Q: What does r2SCAN+rVV10 give for cesium tantalate [P21/c]?
A: The formation energy is -2.89 eV/atom.

Q: What does HSE give for GaAl3O6 [P21/c]?
A: The formation energy is -2.84 eV/atom.